Calculated properties

Calculations on ZrTiO4 (P21/c) with r2SCAN yield a bulk modulus divided by modulus of rigidity of 2.03, a longitudinal sound velocity of 8.64 km s⁻¹, a transverse elastic wave velocity v_t of 4.71 km s⁻¹, a mean sound speed of 5.25 km s⁻¹, a θ_D of 691 K and a minimum lattice thermal conductivity of 2.0 W m-1 K-1.